Computed values

Task: estimate the HSE result for CGe$_{13}$Si$_{2}$ [P3m1, No. 156].
Answer: calculated band gap 0.00 eV

Task: estimate the GGA-PBEsol result for Pd$_{4}$Cu$_{3}$Ga [Cmmm, No. 65] (Cmmm chemical order, 33% hetero-pairs).
Answer: density of states within about 0.4 eV of the Fermi level 0.265 states/eV per atom and energy relative to the I4/mmm order 12.79 meV/atom